RPBE on rescaled r2SCAN geometries gives an isolated [110] wire in vacuum, 0.42 nm in diameter, of N1 Ta1 (space group Fm3̄m, cubic) (4 atoms per repeat, as Ta2N2, in a competing nonmagnetic state) a total energy per 4-atom cell referenced to the spin configuration whose moments reach 0.33 μB and add up to 0.68 μB of 0.061 eV.